Zr₂Hf₃Si₄ (P4₁2₁2) / DFT-r2SCAN / incompressibility 149 GPa
CoAcC₂ (Amm2) / DFT-r2SCAN / incompressibility 133 GPa